Calculated properties

[SOGGA] SrCu4Sn2 [I4/mcm], (101) surface, 14.0 Å film: work function Φ = 3.79 eV
[r2SCAN meta-GGA] Mo2N3 (010) [Cm], 4.3 Å thick film: work function Φ = 3.75 eV
[DFT-LDA] LaYGeSe (11-20) [R3m], 6.3 Å thick film: work function Φ = 3.43 eV
[HSE06 hybrid DFT] Mg3HfAu4 (110) [P4/mmm], 11.4 Å thick film: work function Φ = 4.09 eV